* AuGeP₂O₈ (C2/m): r2SCAN meta-GGA electron effective mass 4.50 m_0
* LiGeSbO₅ (C2/c): r2SCAN meta-GGA electron effective mass 0.42 m_0
* BiCa₂LiSe₄ (P2/m): r2SCAN+rVV10 electron effective mass 0.31 m_0
* KBiCuBr6 (C2): r2SCAN+rVV10 electron effective mass 11.00 m_0
* VBO₄ (I4̄): r2SCAN meta-GGA electron effective mass 5.20 m_0
* CoK₂CsH₆ (R3̄): r2SCAN meta-GGA electron effective mass 0.69 m_0
* Pb₂Ca₆NH (Fm3̄m): r2SCAN meta-GGA electron effective mass 0.23 m_0
* RbAl(SO4)2 (C2/m): r2SCAN meta-GGA electron effective mass 0.54 m_0
* VAlAsO₆ (P4₂nm): r2SCAN+U electron effective mass 5.80 m_0
* GdGePO (R3̄m): r2SCAN+rVV10 electron effective mass 0.43 m_0
* PbSrTeO₆ (P3̄1c): r2SCAN meta-GGA electron effective mass 0.47 m_0
* BaGaUO5 (C2/c): r2SCAN+U electron effective mass 4.00 m_0
* Pa₂MgRb₂Se₆ (C2/m): r2SCAN+rVV10 electron effective mass 7.30 m_0
* C₂₆H₂₀N₄O₁₈Tb₂ (P1̄): r2SCAN+rVV10 electron effective mass 8.40 m_0
* Sr2Mn2O4Se (Pnma): r2SCAN meta-GGA electron effective mass 2.80 m_0
* C₉H₁₇B₉FeO₂ (P1̄): r2SCAN+rVV10 electron effective mass 13.00 m_0
* AcBa₂SbO₆ (C2/m): r2SCAN meta-GGA electron effective mass 0.43 m_0
* PuK₃O₄ (Cmmm): r2SCAN meta-GGA electron effective mass 49.00 m_0
* LiTlRuBr6 (P312): r2SCAN+rVV10 electron effective mass 16.00 m_0
* C₁₄H₁₁CrNO₂ (P1̄): r2SCAN+rVV10 electron effective mass 11.00 m_0
* MgTl₂F₄ (I4/mmm): r2SCAN meta-GGA electron effective mass 0.45 m_0
* ULMOF-2 (C₁₄H₈Li₂O₄): r2SCAN+rVV10 electron effective mass 3.30 m_0
* Co₂MgCl₆ (C2/m): r2SCAN+U+rVV10 electron effective mass 27.00 m_0
* MnPd3O6 (Cmmm): r2SCAN+U electron effective mass 1.30 m_0